TiO2 (I41/amd), anatase structure, in shear on (001) along [010], other stresses relaxed by r²SCAN (remark: past the first instability in r2SCAN) -> distance between the Ti-O neighbours that the load stretches most (at 21% shear strain) 2.190 Å, distance between the Ti-O neighbours that the load stretches most (at 24.5% shear strain) 2.265 Å, distance between the Ti-O neighbours that the load stretches most (at 26.2% shear strain) 2.316 Å, distance between the Ti-O neighbours that the load stretches most (at 28% shear strain) 2.388 Å